DFT results

molybdenum(VI) oxide (MoO3) (Cm), without spin polarization by r²SCAN+U -> density 4.35 g/cm³ [experiment: MoO3 (Pnma): density = 4.7 g/cm³ (298 K)]